Calculations on I6 K2 Rb1 Tl3 (C2/m) with r²SCAN yield an average distance d$_{avg}$ from Rb to the 6 nearest atoms of 3.641 Å and an average distance d$_{avg}$ from K to the 6 nearest atoms of 3.556 Å.